CdAu6Mn (C2/m) was studied in r2SCAN meta-GGA (remark: doubtful: it includes the strain energy of another functional's geometry), where its ΔEf equals -0.2 eV/atom.

Within SCAN, Ba10N4SeS3 (P1) (remark: doubtful: it includes the strain energy of another functional's geometry) is found to have a ΔEf of -1.3 eV/atom.

Within r2SCAN meta-GGA, Sn4AgPt2 (R-3m) is found to have a ΔEf of -0.4 eV/atom.

InScLu2N (P4/mmm) was studied in BEEF-vdW, where its ΔEf equals -1.0 eV/atom.

Within HSE06 hybrid DFT, AgNb8 (I4/mmm) is found to have a ΔEf of 0.1 eV/atom.

C2H8ClN (C2/m) was studied in rVV10, where its ΔEf equals -0.4 eV/atom.

TiAu3 (Pm-3m) was studied in r2SCAN+rVV10, where its ΔEf equals -0.2 eV/atom.

AlPt6Cr (P4/mmm) was studied in MACE-MPA-0 (machine-learned potential), where its ΔEf equals -0.5 eV/atom.